Simulation summary

Task: estimate the r²SCAN result for the (0001) surface of CaTiTeO6 (space group P312) (remark: may be polar).
Answer: γ$_{surf}$ 2.11 J/m^2

Task: estimate the r2SCAN+rVV10 result for LiLa$_{3}$SnTe$_{3}$(22$\bar{1}$) surface (space group #9).
Answer: γ$_{surf}$ 0.71 J/m^2

Q: What does r²SCAN give for MnCo$_{4}$Al$_{5}$(211) surface (space group #83)?
A: The γ$_{surf}$ is 2.06 J/m^2.

Task: estimate the r2SCAN+U result for the (001) surface plane of monoclinic SrLaNiTaO6 (space group Pc).
Answer: γ$_{surf}$ 1.37 J/m^2

Task: estimate the r²SCAN result for PrRuGe$_{2}$(110) surface (space group #63).
Answer: γ$_{surf}$ 1.08 J/m^2

Task: estimate the r²SCAN result for BaLaAlTiO$_{6}$(210) surface (space group #216).
Answer: γ$_{surf}$ 1.42 J/m^2

Q: What does r2SCAN+rVV10 give for LiMg$_{4}$Zn$_{2}$AlO$_{8}$(112) surface (space group #139)?
A: The γ$_{surf}$ is 2.41 J/m^2.

Task: estimate the r²SCAN result for the (111) surface of Fe5SiN6 (space group C2).
Answer: γ$_{surf}$ 1.77 J/m^2

Task: estimate the r2SCAN+rVV10 result for the (10$\bar{1}$1) surface plane of (CS$_{2}$)(S$_{12}$) (space group #166).
Answer: γ$_{surf}$ 0.14 J/m^2

Task: estimate the r²SCAN result for AgBi$_{2}$SbO$_{4}$(TeO$_{3}$)$_{2}$(010) surface (space group #2).
Answer: γ$_{surf}$ 0.35 J/m^2

Task: estimate the r²SCAN result for ZrPtSi(331) surface (space group #216) (remark: may be polar).
Answer: γ$_{surf}$ 2.14 J/m^2

Q: What does r2SCAN+rVV10 give for ordered GaSe$_{0.5}$S$_{0.5}$(0001) surface (space group #186)?
A: The γ$_{surf}$ is 0.13 J/m^2.

Task: estimate the PBEsol result for Ca$_{2}$MgMoO$_{6}$(112) surface (space group #14).
Answer: γ$_{surf}$ 1.09 J/m^2

Task: estimate the r²SCAN result for Hf$_{4}$Pt$_{2}$In$_{5}$(100) surface (space group #10).
Answer: γ$_{surf}$ 1.17 J/m^2

Task: estimate the r2SCAN+U result for Ba$_{8}$Ni$_{3}$Ta$_{4}$O$_{24}$(01$\bar{1}$2) surface (space group #166) (ISPIN = 1).
Answer: γ$_{surf}$ 0.78 J/m^2

Task: estimate the r²SCAN result for stannite-type CuZn$_{2}$GaS$_{4}$(001) surface.
Answer: γ$_{surf}$ 0.77 J/m^2

Q: What does r²SCAN give for Ta$_{5}$B$_{6}$(151) surface (space group #65)?
A: The γ$_{surf}$ is 3.19 J/m^2.

Q: What does r2SCAN+rVV10 give for Ca$_{4}$LaAsTe$_{4}$(100) surface (space group #87)?
A: The γ$_{surf}$ is 0.62 J/m^2.

Task: estimate the LDA result for ScTiPd$_{2}$Sn$_{2}$(110) surface (space group #115).
Answer: γ$_{surf}$ 1.62 J/m^2

Q: What does r²SCAN give for VWCoNiB$_{2}$(011) surface (space group #31) (ISPIN = 1)?
A: The γ$_{surf}$ is 3.78 J/m^2.

Q: What does r²SCAN give for the (20-21) surface of Be3TaN3 (space group P63/mmc)?
A: The γ$_{surf}$ is 1.73 J/m^2.

Task: estimate the r²SCAN result for the (013) surface of alpha'-Sr2SiO4 (space group Pnma).
Answer: γ$_{surf}$ 0.99 J/m^2

Q: What does r2SCAN+rVV10 give for NaAgSnTe$_{2}$(110) surface (space group #129) (remark: perhaps lowered by a distortion)?
A: The γ$_{surf}$ is 0.40 J/m^2.

Task: estimate the r2SCAN+rVV10 result for NaCu$_{2}$SbS$_{4}$(100) surface (space group #82).
Answer: γ$_{surf}$ 0.48 J/m^2